Computed values

Task: estimate the DFT-HSE06 result for the Zr$_{\mathrm{Pd}}^{×}$ defect (site 3 of 4) in Hf$_2$ZrPd$_9$ (space group #123) (24 atoms per supercell) (remark: doubtful: the average over energy may be far from the value at the Fermi level itself, and can even change the other way).
Answer: DOS within ~0.4 eV of E$_F$ 0.301 states/eV per atom

Task: estimate the DFT-r2SCAN result for MgY$_3$N (space group #221).
Answer: DOS within ~0.4 eV of E$_F$ 0.794 states/eV per atom

Task: estimate the DFT-PBEsol result for InCu$_5$Ga$_2$ (space group #139).
Answer: DOS within ~0.4 eV of E$_F$ 0.237 states/eV per atom and highest zone-center phonon frequency of the computed cell 244.8 1/cm

Task: estimate the optB88-vdW result for ScCu$_9$In$_2$ (space group #12).
Answer: DOS within ~0.4 eV of E$_F$ 0.475 states/eV per atom

Q: What does DFT-HSE06 give for the Na$_{\mathrm{Ca}}$ defect in Ca$_2$PtAu (space group #225) (sublattice concentration 1/16)?
A: The DOS within ~0.4 eV of E$_F$ is 0.337 states/eV per atom.

Task: estimate the r²SCAN+SOC result for the Nb$_{\mathrm{W}}^{×}$ defect in NbWS$_3$Te (space group #6) (36 atoms per supercell).
Answer: DOS within ~0.4 eV of E$_F$ 0.456 states/eV per atom

Q: What does DFT-PBEsol give for a neutral In vacancy in Sc3Ir2In3 (space group P-62m) (24-atom cell)?
A: The DOS within ~0.4 eV of E$_F$ is 0.636 states/eV per atom.

Q: What does DFT-HSE06 give for HfNbTi3C5 (space group R3m)?
A: The DOS within ~0.4 eV of E$_F$ is 0.164 states/eV per atom.

Task: estimate the DFT-HSE06 result for the Ga$_{\mathrm{Zn}}$ defect in YSc$_2$Zn (space group #123) (sublattice concentration 1/8).
Answer: DOS within ~0.4 eV of E$_F$ 0.841 states/eV per atom

Q: What does DFT-HSE06 give for the Cd$_{\mathrm{Au}}$ defect in Zr$_2$PdAu (space group #123) (sublattice concentration 1/8)?
A: The DOS within ~0.4 eV of E$_F$ is 0.835 states/eV per atom.

Task: estimate the DFT-r2SCAN result for V$_6$NiP (space group #143).
Answer: DOS within ~0.4 eV of E$_F$ 1.033 states/eV per atom

Task: estimate the WC result for Ni2AgCuAl6 (space group P3m1).
Answer: DOS within ~0.4 eV of E$_F$ 0.211 states/eV per atom

Q: What does DFT-PBEsol give for La$_8$As$_5$P (space group #82)?
A: The DOS within ~0.4 eV of E$_F$ is 0.817 states/eV per atom, the Hill-averaged shear modulus G$_H$ is 36.81 GPa, the aggregate Young's modulus Y (VRH) is 93.81 GPa, the C11 is 137.2 GPa, the C12 is 37.59 GPa and the C13 is 35.59 GPa.

Task: estimate the HSE12s result for Ti$_2$AlSn (space group #123).
Answer: DOS within ~0.4 eV of E$_F$ 0.480 states/eV per atom

Task: estimate the DFT-r2SCAN result for the v$_{\mathrm{Al}}^{×}$ defect (site 2 of 3) in Sr$_2$MgAu$_3$Al$_4$ (space group #115) (30 atoms per supercell).
Answer: DOS within ~0.4 eV of E$_F$ 0.485 states/eV per atom

Q: What does TPSS give for the v$_{\mathrm{Al}}^{×}$ defect (6-fold site) in Y$_3$PdAl$_5$ (space group #157) (27 atoms per supercell)?
A: The DOS within ~0.4 eV of E$_F$ is 0.434 states/eV per atom.

Task: estimate the rev-vdW-DF2 result for the As$_{\mathrm{Ge}}$ defect (next to 5 Ge, 2 Mo and 3 W) in WMo$_4$Ge$_{10}$ (space group #69) (sublattice concentration 1/30).
Answer: DOS within ~0.4 eV of E$_F$ 0.263 states/eV per atom

Task: estimate the DFT-HSE06 result for Ca6Pd5 (space group C2/m).
Answer: DOS within ~0.4 eV of E$_F$ 0.331 states/eV per atom

Q: What does r²SCAN+SOC give for the B$_{\mathrm{i}}^{×}$ defect in NbO-type MoN (24 atoms per supercell)?
A: The DOS within ~0.4 eV of E$_F$ is 0.429 states/eV per atom.

Q: What does DFT-r2SCAN give for a neutral Ca-on-In antisite in CaPd4In2Sn (space group R-3m) (32-atom cell)?
A: The DOS within ~0.4 eV of E$_F$ is 0.323 states/eV per atom.

Q: What does TPSS give for BaLaSi$_2$ (space group #63)?
A: The DOS within ~0.4 eV of E$_F$ is 0.671 states/eV per atom.

Task: estimate the DFT-r2SCAN result for Mg$_5$Sc$_6$Al (space group #65).
Answer: DOS within ~0.4 eV of E$_F$ 0.886 states/eV per atom

Task: estimate the r²SCAN+SOC result for Sr$_3$Au$_2$Rh$_2$Ge$_4$ (space group #12).
Answer: DOS within ~0.4 eV of E$_F$ 0.432 states/eV per atom

Task: estimate the DFT-PBEsol result for Hf$_3$Pb (space group #221).
Answer: DOS within ~0.4 eV of E$_F$ 1.051 states/eV per atom, Hill-averaged shear modulus G$_H$ 43.62 GPa, aggregate Young's modulus Y (VRH) 116.0 GPa, C11 136.7 GPa, C12 101.7 GPa and C44 79.02 GPa